Computed values

Task: estimate the PBEsol result for V_Si on the Si-terminated (011) surface of MnP-type IrSi (bulk-truncated surface, most stable termination) (remark: the same calculation in r2SCAN missed its lab check on pure metals' adatoms; the perfect crystal would probably distort at 0 K; a lower path may exist; the crystal distorts easily, so it may depend on the cell; may not be converged with the cell's size).
Answer: E_a of diffusion ∥ [100], formation energy included, stoichiometric crystal at 300 °C 3.91 eV